LuScCu2O2Se2 [P4mm], at 5 GPa; LC-ωPBE; calculated band gap: 7.11 eV
MgSiBi2 [P4/mmm]; HSE06; calculated band gap: 0.00 eV
FeIrSe3 [Cmc21]; HSE06; calculated band gap: 0.00 eV
Zr6MoWN12 [Cm], under uniaxial strain of +1.5% in the [010] direction; HSE06; calculated band gap: 2.47 eV